[vdW-DF] (110)-oriented HfSnS₄ surface (space group Imma), 5.1 Å slab (remark: doubtful: it includes the strain energy of another functional's geometry): surface formation energy = 0.45 J/m²
[PBEsol] (001)-oriented layered perovskite K₂MnF₄ surface, 19.7 Å slab: largest on-site spin moment = 4.112 μ_B
[vdW-DF-C09] BeCdZn₂S₄ (space group P3m1), neutral S self-interstitial (Sᵢ), 32-atom host supercell: theoretical largest spacing between adjacent energy levels near the Fermi level = 1.880 eV, theoretical occupied-unoccupied gap = 1.880 eV
[PBEsol] (110)-oriented CrFeCoZn surface (space group F4̄3m), 6.1 Å slab (remark: doubtful: the result may have an error that comes from the set-up or the analysis): largest on-site spin moment = 2.793 μ_B
[PBEsol] YSeH (space group P6̄m2), neutral Y vacancy (V_Y), relative to the pure elements, supercell of 24 atoms: formation enthalpy = 9.07 eV
[rev-vdW-DF2] (0001)-oriented Tl₃Pb surface (space group P6₃/mmc), 5.6 Å slab (remark: doubtful: it includes the strain energy of another functional's geometry): surface formation energy = 0.35 J/m²
[PBEsol] Si3AsP2, sheet: ionisation energy = 5.58 eV
[PBEsol] (010)-oriented CaHfSi₂ surface (space group Amm2), 8.0 Å slab (remark: doubtful: it includes the strain energy of another functional's geometry): surface formation energy = 1.78 J/m²
[HSE06] (010)-oriented YScInN₃ surface (space group Imm2), 7.0 Å slab: E_vac − E_CBM = 2.09 eV
[r2SCAN] MgHfTiO5 (space group C2/m), (001) surface, 10.1 Å film (remark: doubtful: it includes the strain energy of another functional's geometry): surface formation energy = 1.93 J/m²
[PBEsol] (110)-oriented Heusler VMn₂Al surface (space group Fm3̄m), 4.1 Å slab (remark: doubtful): density of electronic states g(E) within roughly 0.2 eV on either side of the Fermi level = 0.882 states/eV per atom, spin polarisation in the vicinity of the Fermi level = -38.53 %, largest on-site spin moment = 2.238 μ_B
[revPBE+D3(BJ)] (010)-oriented BGaAlP₃ surface (space group Imm2), 7.2 Å slab: E_vac − E_CBM = 4.70 eV
[PBEsol] CuMnSb (space group I4̄m2), Pb-on-Sb substitution (Pb_Sb), 1 out of 8: density of electronic states g(E) within roughly 0.4 eV on either side of the Fermi level = 0.400 states/eV per atom, spin polarisation in the vicinity of the Fermi level = 1.15 %, total spin magnetic moment of the cell = 0.114 μ_B, largest on-site spin moment = 3.788 μ_B
[PBE] SnGe₃Si₂N₈ (space group R3m): theoretical largest spacing between adjacent energy levels near the Fermi level = 2.136 eV, theoretical occupied-unoccupied gap = 2.136 eV
[PBE] (101̄0)-oriented ZrTiN₂ surface (space group R3̄m), 3.6 Å slab: E_vac − E_F = 3.69 eV
[PBEsol] TaMo3Se5S3, sheet: E_mix (reference: Mo₄Se₅S₃ and Ta₄Se₅S₃ sheets of the same type) = 18.15 meV per atom